BaO6PbSn2 (No. 38)
functional: DFT-PBE
computed smallest valence-to-conduction band gap at the same k-point: 1.500 eV

B2InN3 (No. 156), -1.2% axial strain in the [0001] direction
functional: TASK
computed smallest valence-to-conduction band gap at the same k-point: 0.410 eV

Ba2HfO4 (No. 139), -3% axial strain in the [001] direction
functional: HSE06@PBE
computed smallest valence-to-conduction band gap at the same k-point: 5.298 eV

Cd2SSe (No. 115), at the lattice parameters of Hg2SSe
functional: hybrid DFT (HSE06)
computed smallest valence-to-conduction band gap at the same k-point: 1.738 eV